Calculated properties

crystal; case; functional; remark; most stable charge state from the valence-band maximum to the conduction-band minimum of bixbyite In2O3 [e]
substitutional Sn on the In site near the amorphous Al2O3/bixbyite In2O3(001) interface; depth into In2O3 (bixbyite) from interface 1: 3.7 Å; HISS; "one site in one model; shallow levels aren't counted"; 1